At the GGA-PBEsol level, the band of the symmetric N-C stretch of CH3 bonded to N (mixed with the rock of CH3 bonded to N; one mode per cell) at the reacting site after the step O-H* + O-Hf(C5H5)(NMe2)2* → (O)2Hf(C5H5)(NMe2)* + HNMe2 (earlier: HfCp(NMe2)3 binds at O-H and loses NMe2 as HNMe2) on amorphous SiO₂ with 4.1 OH/nm² (1.5 nm² cell) (remark: not checked against measurements; one small patch, and a learned potential made the glass; the product may have lower forms; rough, from few k-points) shows an IR band intensity per simulation cell (sum over both field directions parallel to the surface) of 96 km/mol.
At the RPBE//r²SCAN+rVV10 level, the etch step F(g) → F (on its neighbour Ge), with none of the surface's bonds parted (the first reaction of F• near the Ge-Ge back bond of (*Ge)GeF3; once the site has reacted with 2 F2) on Si₀.₅Ge₀.₅(100) 2×1 with a single F bonded to each dimer atom (1.22 nm² cell) (remark: r2SCAN+rVV10 missed its lab check on barriers; a barrierless path may exist; a lower path may exist; another bond may react more easily; its electronic state is in doubt; one random arrangement of the alloy; semilocal DFT tends to lower or remove radicals' barriers; the etchant has already bound at the start; the saddle may be that of another motion) shows a ΔE‡ relative to the initial state of 0.70 eV and a transition-state energy vs. reactants at infinite separation of -2.73 eV.
According to r²SCAN + Boltzmann transport with electron-phonon scattering, SnP3 (R-3m) (remark: this method missed its lab check) has a ρa(295 K), phonon-limited of 37.6 micro-ohm cm, a ρph along the c axis at 295 K of 17.0 micro-ohm cm, an electron-phonon resistivity ρe-ph at 295 K (inverse of the orientationally averaged conductivity) of 26.8 micro-ohm cm and an electron mean free path λ at 295 K, from the ρλ product and the phonon-limited resistivity of 9.85 nm.
At the LDA level, Hf₀.₅Zr₀.₅O₂ (polar orthorhombic, Pca2_1) co-doped with La on 6.25% and Si on 3.12% of cation sites, with charge-compensating vacancies on 1.56% of the O sublattice (stress-free, one quasi-random Zr15Hf14La2SiO63 cell, uniform polarization reversal with oxygen crossing the cation planes, through Pbcm) (remark: not checked against measurements; includes an atom's hop to another site) shows an energy barrier for polarization reversal of 126.9 meV per formula unit, a ΔE between final and initial polarization states, E_final − E_initial, with dopants kept on their original sites of -0.8 meV per formula unit and a spontaneous polarization Ps (half the switched charge along c) of 72.6 μC/cm².
At the DD-PBE0 on r²SCAN+rVV10 geometries level, Sr-substituted rocksalt MgO (4 Sr_Mg per 16-f.u. cell) (one quasi-random cell, stress-free, space group P1) (remark: not checked against measurements) shows a calculated band gap of 5.9 eV.
According to DD-r²SCAN, Ni on Si's site in 4H-SiC (P63mc) (on the hexagonal site of Si, net spin 2 μB at charge 0 and 3 μB at charge -1) has a (0/-) charge transition level above the VBM of 0.96 eV and a (0/-) charge transition level below the CBM of 2.54 eV.
According to rev-vdW-DF2, the reaction Ru(Me-amd)* + O* → Ru* + CH3NC(CH3)(O)NCH3* on Ru(0001) (Me-amd: N,N'-dimethylacetamidinate) (remark: the saddle is only one stage's, and another may be higher; DFT didn't follow the whole path) has a breaking Ru-N bond distance at the TS of 2.97 angstrom, a TS C···O distance (bond formation) of 1.39 angstrom, an abs(ν_imag) at the TS, rigid slab of 36 1/cm, a Bader charge on the adsorbate in the transition state (net) of -0.95 e and a ZPVE correction to the forward barrier height of -0.08 eV.
According to harmonic transition-state theory on RPBE//rev-vdW-DF2, the reaction SiBr2I2* → SiBr2I* + I* on Si-terminated C54-TiSi2(111) has a log10 of the reverse rate constant in s⁻¹ at 300 °C, per site at unit coverages of 1.4 and a log10 of the reactive sticking coefficient at 300 °C of -10.9.
At the r²SCAN+rVV10 level, wurtzite GaN doped with 33.3% Y on the cation sites ((0001) film at 0% biaxial strain, one quasi-random Ga32Y16N48 cell) shows a volume/cation of 26.48 Å3, a lattice parameter ratio c/a of 1.559, a ⟨u⟩ of 0.3899 and an in-plane film stress, averaged over the two in-plane directions (tensile > 0) of 0.0 GPa.
According to r²SCAN, an O atom (bonded to 1 In, 1 Ga and 2 Zn at 1.81 to 2.19 Å) in amorphous In-Ga-Zn oxide (In:Ga:Zn = 1:1:2) (defect-free, quenched sample 1) (remark: such values missed their lab check; a learned potential made the glass) has an oxygen-17 quadrupolar coupling C_Q of -2.18 MHz and a ηQ of 0.28.
According to r²SCAN+rVV10, the removal of one surface atom as PF3(g) on initially bare InP(110), after adsorbing 4.1 F per nm² (1.47 nm² cell) (remark: not checked against measurements; a rebuilt layer, which a real surface needn't reach; an upper bound) has an energy required for removal at the least strongly held site found, any ligands being taken from the surface of 0.67 eV.
At the r²SCAN level, the V_C–Cl complex in cubic tantalum monocarbide (Fm3̄m, No. 225) (Cl next to 6 Ta and 12 C, including the vacancy's formation, Cl taken from HCl with release of H2, removed C referred to the pure element) (remark: not checked against measurements) shows a solution energy E_sol excluding zero-point energy of 4.12 eV and a dissolution energy including zero-point vibrational energy of 4.13 eV.
At the r²SCAN level, heavily doped Si (Fd-3m) with N substituting for 1.56% of the host atoms (7.7×10²⁰ cm⁻³) (periodic array of neutral dopants, at the undoped r2SCAN lattice, site symmetry 3m) (remark: not checked against measurements; another form is close in energy, and other methods may prefer it) shows a calculated band gap change due to dopant-induced lattice strain alone of -0.023 eV.
At the optB88-vdW//rev-vdW-DF2 level, the surface step SiHF₃(ads) → SiF₃(ads) + H(ads) on CsCl-structured RuSi(110) with mixed Ru/Si termination (remark: the same calculation in rev-vdW-DF2 missed its lab check; a pose with a barely broken bond is lower; the path may rise further; it probably has a faster way to split; only an estimate, as no saddle converged) shows a forward barrier Ea,fwd, referenced to the adsorbed reactant of 0.04 eV.
According to r²SCAN, wurtzite GaN with Zn on 12.5% of the cation sites and Ti on 12.5% of the cation sites (stress-free, one quasi-random Ga36Zn6Ti6N48 cell, single domain) (remark: not checked against measurements) has an e33 of 0.90 C/m2, an e31 of -0.41 C/m2, an e15 of -0.21 C/m2 and an effective piezoelectric stress coefficient e31,f of a clamped film of -0.70 C/m2.
At the HSEsol level, the v_C-Hᵢ complex in cubic carbon (Fd3̄m, No. 227) (in its lowest form at each charge) shows a relaxation volume in charge state -1 with the Fermi level at the valence band maximum of 2.0 Å3, a relaxation volume in charge state -1 with the Fermi level at the conduction band minimum of 1.1 Å3, a ∂E^f/∂ε_biax, (001) plane, tensile ε > 0, q = -1, EF = VBM of -103 meV/%, a dE_f/dε for uniaxial stress ∥ [110] (ε > 0 in tension, q = -1, EF = E_VBM, min. over orientations) of -82 meV/% and a strain coefficient of the formation energy (tension positive) for uniaxial loading along [110] with free lateral relaxation, most positive over orientations, charge -1, Fermi level at EV of -20 meV/%.